{"compound": "c-BN (110) on top of Cu (110)", "method": "r2SCAN+rVV10", "remark": "this method missed its lab check", "clamped-ion relative permittivity of the film in the thickness direction": 4.48}